DFT results

1. interstitial O in the SiO2/Si(111) interface region, 0.7 Å deep on the Si side of interface 2, 2 Si bonds for q = 0, 2 Si bonds for q = -2, EF = E_VBM(Si), μ from O2 molecules: r²SCAN (remark: one site in one model; the defect moves or rebonds away from this site; not checked against measurements) defect formation energy E_f for q = 0 -3.34 eV
2. adsorbed H atom on the (111) surface of Ir precovered with 1.9 CF3C(O)CHC(O)CF3 per nm², 1.61 nm² cell, hfac: hexafluoroacetylacetonate: rev-vdW-DF2 (remark: this method missed its lab check on clean surfaces) formation energy referenced to gas-phase H2 -0.47 eV
3. interstitial C near the interface of nitrided SiO2 on the polar faces of 4H-SiC, 1.2 Å into the amorphous SiO2 from interface 1, the Si face, (0001), of 4H-SiC against nitrided SiO2, bonded to 1 C + 1 H at charge +2, bonded to 1 C + 1 H + 2 Si at charge -2, Fermi level at the VBM of 4H-SiC, against graphite: HISS (remark: one site in one model; the defect moves or rebonds away from this site; not converged with the cell's size; not checked against measurements) defect formation energy E_f for q = +2 -1.58 eV
4. Ru(CH3C(O)CHC(CH2)O)(acac)2 adsorbed on Al/Ru-terminated RuAl(110), acac: acetylacetonate: r²SCAN+rVV10//rev-vdW-DF2 (remark: the same calculation in rev-vdW-DF2 missed its lab check; the slab's lower magnetic state isn't used) formation energy referenced to solid Ru and gas-phase CH4, H2O and H2 14.66 eV
5. CH3O adsorbed on the (321) face of molybdenum already covered with 2.4 cyclopentadienyl ligands per square nanometer, surface cell area 1.67 nm²: r²SCAN+rVV10//rev-vdW-DF2 (remark: the same calculation in rev-vdW-DF2 missed its lab check on clean surfaces; the layer has a lower arrangement that the search missed) formation energy taking CH4(g), H2O(g) and H2(g) as reference states -0.51 eV
6. V_Si near the interface of HfO2 over SiO2 on Si(001), 1.7 Å into the Si from interface 1, upper (001) face of Si against SiO2, site bonded to 4 Si, EF at the Si VBM, vs. Si: r²SCAN (remark: one site in one model; a nearby site is lower; a lower state of another sort isn't counted; the defect moves or rebonds away from this site; includes a wider rearrangement of the stack; not checked against measurements) defect formation energy E_f for q = +1 3.35 eV
7. C_i near the Al2O3/4H-SiC(0001) interface, 1.7 Å into the amorphous Al2O3 from interface 2, the C face, (000-1), of 4H-SiC against Al2O3, bonded to 1 Al + 2 O at charge 0, bonded to 2 Al + 1 O at charge -4, Fermi level at the VBM of 4H-SiC, against graphite: HSE (remark: one site in one model; includes a wider rearrangement of the stack; its rebonding leaves an atom further out short of a bond; involves a charge that breaks a bond of the interface's own; the defect moves or rebonds away from this site; not converged with the cell's size; not checked against measurements) defect formation energy E_f for q = -1 3.43 eV
8. Cu(cyclo[CH2CH2CHCHCH2CHCHCH])(hfac) adsorbed on Al/Cu-terminated η2-CuAl(001) (axes b < c < a), hfac: hexafluoroacetylacetonate: rev-vdW-DF2 (remark: this method missed its lab check; close to its periodic image, so may depend on the cell's size) formation energy (reference states: Cu(s), CH4(g), H2O(g), HF(g), H2(g)) 14.58 eV